Simulation summary

| Formula | Symmetry | Method | Result |
|---|---|---|---|
| rubidium cadmium vanadium fluoride RbCdVF6 | Imma, No. 74 | HSE06 hybrid DFT | calculated bandgap 3.63 eV |
| La-Co-In compound La3CoIn | P6_3/mmc, No. 194 | r2SCAN meta-GGA | volume 28.5 Å³ per atom |
| O13Sb6 | P2_1/m, No. 11 | r2SCAN meta-GGA | m_e* 0.58 m0 |
| VNi2Pd | I4/mmm | r2SCAN meta-GGA | formation energy per atom -0.17 eV/atom |
| Sr-Ca-Mg compound Sr2CaMg | Imm2, No. 44 | r2SCAN meta-GGA | Bader partial charge averaged over Sr sites 0.97 e; Bader partial charge averaged over Ca sites 0.12 e; Bader partial charge averaged over Mg sites -2.05 e |
| GdKSSe | R3m, No. 160 | r2SCAN+rVV10 shifted to the HSE06 gap | n(0) 2.25; electronic part of the relative permittivity (ε_el) 5.05; real refractive index (589 nm) 2.38; double refraction at long wavelengths 0.124; optical anisotropy Δn (589 nm) 0.170; Abbe no. 12 |
| Cd(O2)Cl2 | C2/m | r2SCAN+rVV10 | Bader partial charge averaged over Cd sites 1.21 e; Bader partial charge averaged over Cl sites -0.60 e; Bader partial charge averaged over O sites -0.01 e |
| Nb4W2Ga3C3 | C2/c | r2SCAN meta-GGA | DOS(E_F) (with SOC) 0.39 per eV per atom |
| lanthanum copper antimonide LaCu2Sb2 | Cmcm, No. 63 | r2SCAN meta-GGA | absorption cross section per particle volume (C_abs/V) for a small sphere immersed in water, 400 to 700 nm 15 μm²/μm³; absorption cross section per particle volume (C_abs/V) for a small sphere immersed in water, 700 to 1350 nm 6.4 μm²/μm³ |
| Rh-Pd-Pt-Sn compound RhPd2PtSn2 | Pmc2_1, No. 26 | r2SCAN meta-GGA | ε″ (interband, 3 eV) 11; ε″ (interband, 5 eV) 7.6 |
| Sc2W2C3 | C2/m | r2SCAN meta-GGA | optical dielectric constant (real part, 633 nm) 6.4; imaginary part of the dielectric function at 633 nm 17 |
| K2PdBr4F2 | C2/m | r2SCAN+rVV10 | effective mass of electrons along the crystallographic b axis 0.45 m0; electron effective mass along the c axis 0.54 m0; conduction-band effective mass along the bc-plane normal 14 m0 |
| Ti6Co2Ni | Fmmm | r2SCAN meta-GGA | volume dependence of the magnetic moment, ∂ln m/∂ln V 2.26; inverse volume compressibility 142 GPa |
| gadolinium scandate | R-3c, No. 167 | r2SCAN meta-GGA | V_zz at the Gd nucleus 31.7 ×10²¹ V/m²; η of the EFG at Gd 0.00; modulus of the gadolinium nuclear quadrupole coupling e²Qq/h 972 MHz; maximum gadolinium nuclear quadrupole resonance (NQR) frequency 486 MHz; V_zz at the Sc nucleus 1.93 ×10²¹ V/m²; η of the EFG at Sc 0.00 |
| cadmium zinc gallium sulfide CdZnGa4S8 | P-4, No. 81 | r2SCAN meta-GGA | m_e* 0.25 m0 |
| potassium barium bismuth oxide KBa4Bi3O | I4/mcm, No. 140 | HSE06 hybrid DFT | calculated bandgap 1.34 eV |
| rubidium cobalt hydride Rb4CoH6 | Im-3m, No. 229 | r2SCAN meta-GGA | calculated bandgap 0.00 eV |
| Y-Mg-Cu compound YMg4Cu | Pmma, No. 51 | r2SCAN meta-GGA | formation energy per atom -0.11 eV/atom |
| potassium calcium neptunium oxide K3CaNp2O9 | P3m1, No. 156 | r2SCAN+U | spontaneous magnetization 0.050 T |
| IO4SrTc | C2/m, No. 12 | r2SCAN+rVV10 | average Bader volume of Sr 19.3 Å³; average Bader volume of Tc 11.1 Å³; average Bader volume of O 18.8 Å³; average Bader volume of I 55.2 Å³ |
| KAsP2S6 | P21 | r2SCAN+rVV10 | volume 24.3 Å³ per atom |
| La8Ag2Ga | C2/m | r2SCAN meta-GGA | volume 31.7 Å³ per atom |
| Y-Sn compound Y2Sn5 | Pmmn, No. 59 | r2SCAN meta-GGA | optical dielectric constant (real part, 633 nm) -6.5; imaginary part of the dielectric function at 633 nm 20 |
| Li3Mn2TaS6 | C2/m | r2SCAN meta-GGA | modulus of the tantalum nuclear quadrupole coupling e²Qq/h 125 MHz; maximum tantalum nuclear quadrupole resonance (NQR) frequency 25.4 MHz |